DFT results

When an ordered monolayer of the amine C8H19N (R-NH2 → RNH2*, R = octyl) on bare Re(0001) (3.81 molecules per nm², 1 per cell) is calculated with rev-vdW-DF2 (remark: this kind of calculation missed its lab check), the monolayer thickness (from the uncoated surface's top atom to the molecules', not counting H) is 8.9 Å. When the band of the bend of CH bonded to two C (mixed with the bend of CH bonded to two C and Ru; one mode per cell) at the reacting site before the step C5H5* + H* → CpH (earlier: CpH dissociates at a bond to H) on bare Ru(0001) surface (lateral cell size 1.0 nm²) is calculated with DFT (PBEsol) (remark: such values missed their lab check in r2SCAN+rVV10), the harmonic wavenumber is 868 cm-1. When the band of the symmetric C-H stretch of CH3 bonded to Si (3 modes per cell) at the reacting site after the step N-H* + SiMe3(NMe2) → N-SiMe3* + HNMe2 on amorphous Si3N4 with 4.3 NH2 and 4.3 NH per nm² (1.2 nm² cell) is calculated with DFT (PBEsol) (remark: such values missed their lab check in r2SCAN+rVV10; one small patch, and a learned potential made the glass; the product may have lower forms), the harmonic wavenumber (intensity-weighted mean) is 2930 cm-1. When the O-Ge pair (Oᵢ–Ge_Ga) in beta-Ga₂O₃ (charge 0, spin 1/2, on the Ga site with 4 O at a mean 1.84 Å, about C1 symmetry, nucleus: Ga with 6 O at 1.93 to 2.07 Å, 2.89 Å from the atom with the most spin) is calculated with PBEsol on HSE06 geometries (remark: this charge is never the stable one), the quadrupole coupling eQVzz/h of ⁶⁹Ga is -11.3 MHz and the net spin on the atom (in its Voronoi cell) is -0.003 electrons.